Computed values

formula; space group; method; isotropic Poisson ratio (VRH); polycrystalline longitudinal elastic wave velocity vl [km/s]; shear sound speed (polycrystalline) [km/s]; θD from elastic constants [K]
TiMo3CN3; #221; PBEsol; 0.329; 7.990; 4.038; 629.8
TiSiO4 (titanium orthosilicate); #216; LDA; 0.402; 9.047; 3.670; 453.4
TaWSi2; Amm2; PBEsol; 0.313; 5.348; 2.788; 380.3
Ta3PtN; #221; HSE06; 0.377; 4.732; 2.100; 288.0